Pt2CuAl [P2/m], [001] axis strained uniaxially by -1% by GGA-PBEsol -> volume 14 Å3/atom
InAl3As4 [Fmm2] by GGA-PBEsol -> volume 24 Å3/atom
Ru7Ge4 [Imm2] by GGA-PBEsol -> volume 14 Å3/atom
Pb2Ti2O5 [P4/mmm] by HSE12s -> volume 14 Å3/atom